r²SCAN+rVV10 with HSE06 band edges run on P2_1/m HfSe3 (10-1)/P2_13 FeSi (110) heterostructure finished: valence offset (film less substrate) = 0.533 eV, conduction offset (film less substrate) = -0.0964 eV
r²SCAN+rVV10 run on I4/mmm Pr2O2Te (101)/Fd-3m Ge (111) interface finished: work of separation = 0.597 J/m², shortest distance across = 3.19 Å, interface dipole = -1.72 eV
r²SCAN+rVV10 with HSE06 band edges run on P-42_1m BaS3 (100)/C2/c SrSiO3 (10-1) heterostructure, fit 2 finished: valence offset (film less substrate) = 2.45 eV, conduction offset (film less substrate) = -1.56 eV
r²SCAN+rVV10 run on Fm-3m Al(100) on P42/nmc Zn3P2(001) finished: shortest distance across = 2.38 Å, interface dipole = 0.269 eV